Simulation summary

In experiments on MgSiO3 (orthorhombic perovskite, Pnma), the bulk modulus is 254 GPa. At the PBEsol level, MgSiO₃ (magnesium metasilicate) in R3c shows a compression modulus of 233 GPa.

At the r²SCAN level, SnGe2SiO8 in Pmmm shows a compression modulus of 262 GPa.

Experiment gives Pb (Fm-3m) a bulk modulus of 44 GPa (298 K). According to PBEsol, fcc elemental lead has a compression modulus of 49 GPa.

At the PBE level, RuCoNiAl₃ in P3m1 shows a compression modulus of 180 GPa.

According to PET-OMAD-S (machine-learned potential), HfZrNbN3 in Imm2 has a compression modulus of 260 GPa.

At the MACE-MPA-0 (machine-learned potential) level, Zr4O4Te3S in R3 shows a compression modulus of 120 GPa.

According to MACE-MPA-0 (machine-learned potential), HfZrZn in I4mm has a compression modulus of 112 GPa.

According to PBEsol, MgInAlO4 in R3m has a compression modulus of 167 GPa.